Crystal & Symmetry & System & expt. & Theory & Remark & Result \\
\hline
LuScSi2O7 & C2 & at 4 GPa & - & r²SCAN & - & lattice constant a 6.621 Å; lattice constant b 8.556 Å; lattice constant c 4.660 Å; density 4.986 g/cm³; mean distance to the nearest neighbour 1.714 Å; shortest distance from Lu to its first shell of neighbours 2.171 Å \\
cubic perovskite SrHfO₃ & - & - & SrHfO3 (orthorhombic perovskite, Pnma): longitudinal speed of sound = 6118 m/s (ceramic, 298 K, 91% dense, ultrasonic pulse-echo), transverse speed of sound = 3531 m/s (ceramic, 298 K, 91% dense, ultrasonic pulse-echo), Debye temperature = 490 K (ceramic, from elastic constants, 91% dense, ultrasonic pulse-echo) & LDA & - & Poisson's ratio (Hill average) 0.249; longitudinal speed of sound in a polycrystal 6.655 km/s; transverse speed of sound in a polycrystal 3.845 km/s; elastic Debye temperature 535.3 K \\
Sn3SiGe4 & P3m1 & -0.5% biaxial strain in the (11-20) plane & - & GFN1-xTB (tight binding) & - & volume 27.2 Å³ per atom \\
Mg3PAs & Pmm2 & +1.5% biaxial strain in the (010) plane & - & PBEsol & - & lowest optical phonon at the zone centre (negative if imaginary) 103.0 cm⁻¹ \\
titanium arsenide TiAs & P6₃/mmc, #194 & -0.5% strain applied along the [11̄00] axis & - & LDA & - & volume 16.3 Å³ per atom \\
SiIn & F4̄3m, #216 & - & - & LDA & - & density of states within about 0.2 eV of the Fermi level 0.701 states/eV per atom; mean Fermi velocity 6.711 10⁵ m/s \\
TiAgAl₂ intermetallic & P3m1, #156 & - & - & SevenNet-l3i5 (machine-learned potential) & - & volume 17.1 Å³ per atom \\
Ta₅MoC₃N₃ & P3m1, #156 & - & - & PET-OMat-S (machine-learned potential) & - & volume 10.8 Å³ per atom \\
ordered Ga₀.₆Al₀.₄Sb & R3m, #160 & -1.5% strain applied along the [11̄00] axis & - & PBEsol & - & energy relative to the unstrained cell 1.746 meV/atom; uniaxial stress, positive in tension -1.225 GPa \\
yttrium scandium indium nitride Y₃Sc₂InN₆ & P2/m, #10 & -1.5% strain applied along the [100] axis & - & PBEsol & - & lattice constant a 5.659 Å; lattice constant b 3.346 Å; lattice constant c 8.177 Å; density 5.959 g/cm³; mean distance to the nearest neighbour 2.311 Å; shortest distance from Sc to its first shell of neighbours 2.281 Å \\
gallium bismuth bromide Ga₂BiBr & P6̄m2, #187 & - & - & revPBE & - & density of states within about 0.2 eV of the Fermi level 0.243 states/eV per atom \\
ordered Hf₀.₅Zr₀.₅O₂ & P2₁/c, #14 & - & - & PBE & - & volume 12.9 Å³ per atom \\
Pb₃C₂Ge & P3m1, #156 & - & - & revTPSS & - & density of states within about 0.2 eV of the Fermi level 0.229 states/eV per atom \\
iridium manganese nitride IrMn₃N & Pm3̄m, #221 & - & - & LDA & doubtful & density of states within about 0.2 eV of the Fermi level 1.265 states/eV per atom \\
ordered Hf₀.₇₅Zr₀.₂₅ & Pmm2, #25 & pressurized to 2 GPa & - & PBE & - & density of states within about 0.2 eV of the Fermi level 0.807 states/eV per atom; mean Fermi velocity 3.312 10⁵ m/s \\
indium sodium oxide In₃Na₅O₄ & C2/m, #12 & - & - & TPSS & - & density of states within about 0.4 eV of the Fermi level 0.225 states/eV per atom \\
ordered W₀.₇₅Mo₀.₂₅S₀.₅Se₁.₅ & Pm, #6 & - & - & PBEsol+SOC & - & hole mass (harmonic mean over directions) 0.815 m_e \\
Nb2Si3C5 & R3m & -2% uniaxial strain along [0001] & - & revTPSS & - & density of states within about 0.2 eV of the Fermi level 0.315 states/eV per atom \\
cubic perovskite BaNbO₃ & Pm3̄m, #221 & - & a = 4.085 Å (perovskite, first of two samples, powder diffraction) & PBEsol & - & density 6.793 g/cm³; mean distance to the nearest neighbour 2.210 Å; lattice constant a 4.082 Å; mean distance from the Ba site to its 12 nearest neighbours 2.886 Å \\
lead scandium tantalum oxide Pb₂ScTaO₆ & P4/mmm, #123 & - & - & GLLB-SC & - & theoretical band gap 3.77 eV \\
2H-SnS₂ & - & +3% (0001) biaxial strain & - & PET-OMAD-S+D3(BJ) (machine-learned potential) & - & lowest optical phonon at the zone centre (negative if imaginary) 200.5 cm⁻¹ \\
Rb2SrSnIBr5 & Pmmm & at 2 GPa & - & PBE & - & theoretical band gap 1.07 eV \\
magnesium tin arsenide MgSnAs₂ & R3m, #160 & uniaxially strained by +1.5% along [112̄0], zero transverse strain & - & PET-MAD-S 1.6 (machine-learned potential) & - & energy relative to the unstrained cell 1.644 meV/atom; uniaxial stress, positive in tension 1.240 GPa \\
calcium magnesium antimonide CaMg₂Sb₂ & P3̄m1, #164 & -1.5% (0001) biaxial strain & - & PBEsol & without LO-TO splitting & highest zone-center phonon 251 cm⁻¹ \\